Calculated properties

Crystal & Symmetry & Case & Functional & Calculated bandgap energy [eV] \\
\hline
CdHg3S4 & Fmm2 & - & revPBE0 & 1.6 \\
osmium tetroxide & I-42m, No. 121 & - & GW (G0W0 from HSE06) & 7.0 \\
Sr$_{2}$LaInTe$_{4}$ & P2/m, No. 10 & - & B1WC & 0.7 \\
BaSrScFeO6 & F-43m & on the lattice of BaSrScTiO6 & HSE06 & 1.4 \\